Calculated properties

r2SCAN+rVV10 run on MoF6 adsorbed on aminated monoclinic HfO2(001), with 3.8 bridging NH2 and 3.8 bridging OH per nm², coverage 0.95 per nm², intact (remark: the surface is metastable, as it has a lower form; at best metastable, as a reacted form is lower in r2SCAN+rVV10) finished: shortest bond from adsorbate F to surface Hf = 2.17 Å, shortest bond from adsorbate Mo to surface O = 1.87 Å, shortest hydrogen bond (O-H···F, from the surface's H to the acceptor) = 1.75 Å, largest change in Mo-F bond length on adsorption = 0.261 Å